First-principles data

ferromagnetic Co(0001) slab with one I-for-Co substitution 1.9 Å below the surface by r2SCAN+rVV10 on rescaled rev-vdW-DF2 geometries (remark: the same calculation in rev-vdW-DF2 missed its lab check on pure metals) → substitution energy (I taken from gaseous HI minus ½ H2, Co returned to ferromagnetic solid Co) 3.54 eV, segregation energy (from the like site 4.0 Å deep, negative if this site is favored) 0.27 eV
Si3Ge (P-4m2) containing 1.5×10²¹ In atoms/cm³ in place of 12.5% of the Ge atoms, ordered alloy, neutral dopants in a periodic supercell, undoped r2SCAN lattice parameters, without SOC by r2SCAN (remark: not checked against measurements) → Fermi level below the valence band edge 0.397 eV, Fermi level below the conduction band edge 0.772 eV
electron-impact ion-pair formation from gas-phase Mo(C2H4)(CO)5 producing Mo(C2H4)(CO)4⁻ and CO⁺ by PBE0-D3(BJ)//ωB97X-D3(BJ) (remark: not checked against measurements) → thermochemical threshold energy at 0 K 13.85 eV
bare Pt(111), reaction MoO2Cl2 → MoO2Cl* + Cl* (dissociative adsorption), 1.07 nm² cell by rev-vdW-DF2//r2SCAN+rVV10 (remark: r2SCAN+rVV10 missed its lab check on barriers; a higher saddle may lie on the way; a lower path may exist; its electronic state is in doubt; the saddle covers only a later part of the step; the saddle may be that of another motion) → activation barrier (from the start of the path) 0.07 eV, transition-state energy (relative to the separated reactants) -1.06 eV, reverse barrier 0.02 eV, overall barrier (largest rise from any state to a later one) 0.07 eV
*CH3N(CH2)CH3 + *O → *CH3N(CH)CH3 + *OH on Ru(0001) by optB88-vdW//rev-vdW-DF2 (remark: the same calculation in rev-vdW-DF2 missed its lab check) → activation barrier from the separately adsorbed reactants 1.52 eV
the reaction CHCHCH* → C2H2* + CH* on Si-terminated CoSi2(111) by RPBE//rev-vdW-DF2 → activation barrier from the adsorbed reactant 1.35 eV
Hf(NEt2)4 adsorbed on W(110), with half a layer of O in threefold hollows (2×1), molecularly adsorbed at 0.59 per nm² by rev-vdW-DF2 (remark: not checked against measurements) → adsorption energy (negative if bound) -1.55 eV
zinc-blende SiGe (space group F-43m), point defect Fe(i), ordered compound, not a random alloy, M_tot(q = +1) = 3 μB, M_tot(q = 0) = 2 μB by r2SCAN + one-dimensional multiphonon theory with HSE06 coupling (remark: from an extrapolated curve; other routes probably dominate; such values missed their lab check badly, and real capture can be far faster) → direct multiphonon capture cross-section at 300 K (electron capture at charge +1) 8.4e-24 cm²